{"formula": "Ti + Xe system (two neutral atoms in free space)", "case": "lowest-energy spin-unrestricted solution found", "xc": "scalar-relativistic r2SCAN", "expectation value of the total spin-squared operator S² at r = 2 Å": 6.01, "expectation value of the total spin-squared operator S² at r = 2.2 Å": 6.01, "expectation value of the total spin-squared operator S² at r = 2.4 Å": 6.00, "expectation value of the total spin-squared operator S² at r = 2.6 Å": 6.00, "expectation value of the total spin-squared operator S² at r = 2.8 Å": 6.00, "expectation value of the total spin-squared operator S² at r = 3 Å": 6.00}
{"formula": "C + Si system (two neutral atoms in free space)", "case": "lowest-energy spin-unrestricted solution found", "xc": "scalar-relativistic r2SCAN", "expectation value of the total spin-squared operator S² at r = 0.07 Å": 2.00, "expectation value of the total spin-squared operator S² at r = 0.1 Å": 2.00, "expectation value of the total spin-squared operator S² at r = 0.125 Å": 2.00, "expectation value of the total spin-squared operator S² at r = 0.15 Å": 0.01, "expectation value of the total spin-squared operator S² at r = 0.2 Å": 0.00, "expectation value of the total spin-squared operator S² at r = 0.25 Å": 0.00}
{"formula": "Al + V system (two neutral atoms in free space)", "case": "lowest-energy spin-unrestricted solution found", "xc": "scalar-relativistic r2SCAN", "expectation value of the total spin-squared operator S² at r = 1.6 Å": 2.22, "expectation value of the total spin-squared operator S² at r = 1.8 Å": 12.01, "expectation value of the total spin-squared operator S² at r = 2 Å": 12.01, "expectation value of the total spin-squared operator S² at r = 2.2 Å": 12.01}